DFT results

compound  space group  system  method  volume that one added Ge atom takes up [Å³]  change of the cell's net moment with one Ge atom added [μB]
NaMg$_{4}$P$_{3}$  R$\bar{3}$m  $\mathrm{Ge_{i}}$ defect  r2SCAN meta-GGA  14.6  0.00